Calculated properties

D022 NbPd₃ / WC / N(E) within ~0.2 eV of EF 0.481 states/eV per atom / mean Fermi velocity ⟨vF⟩ 4.497 10⁵ m/s
Fe₅Sn in P-3m1, no. 164 / optB88-vdW / magnetic moment 1.88 μ_B/atom
GaO₃Si in P-31m, no. 162 / DFT-LDA / theoretical direct gap Eg,dir 3.804 eV
Ba₂O₅Sc₂ in C2/m, no. 12 / HSE06 hybrid DFT / theoretical direct gap Eg,dir 5.479 eV / hole effective mass (harmonic mean over directions) 2.390 m_0
Ag₄Al₅Cu in P-6m2, no. 187 / MACE-MPA-0 (machine-learned potential) / cell volume per atom 16.2 Å³/atom
CuPd₂Zr in I4/mmm, no. 139 / DFT-LDA / cell volume per atom 14.7 Å³/atom
Ge₃Si in P3m1, no. 156 / r2SCAN meta-GGA / cell volume per atom 22.1 Å³/atom
Au₄LuSn in P6/mmm, no. 191 / GGA-PBEsol / single-crystal elastic constant C33 125.8 GPa / single-crystal elastic constant C44 13.62 GPa / Poisson's ratio from the Hill-averaged bulk and shear moduli 0.437 / vL (polycrystal) 2.934 km s⁻¹ / transverse sound velocity vt of the polycrystalline aggregate 0.980 km s⁻¹ / Debye temperature from elastic wave velocities 123.2 K